Calculated properties

Ta2HfSi6 (C222) was studied in DFT-PBEsol, where its enthalpy of formation equals -0.60 eV/atom.